{"compound": "O vacancy with added F near the amorphous ZrO2/amorphous Al2O3 interface", "system": "0.1 Å from interface 1 on the amorphous Al2O3 side", "method": "TASK", "remark": "one site in one model; a metastable level in HSE06; the same calculation in HSE06 missed its lab check", "0/-1 trap level above the valence band edge of amorphous ZrO2 [eV]": 3.92}
{"compound": "O vacancy with added N near the amorphous ZrO2/amorphous SiO2 interface", "system": "1.2 Å from interface 1 on the amorphous ZrO2 side", "method": "HISS", "remark": "one site in one model; a metastable level in HSE06; the defect moves or rebonds away from this site; includes a wider rearrangement of the stack; the same calculation in HSE06 missed its lab check", "+2/+1 trap level above the valence band edge of amorphous ZrO2 [eV]": 3.00, "+1/0 trap level above the valence band edge of amorphous ZrO2 [eV]": 2.62}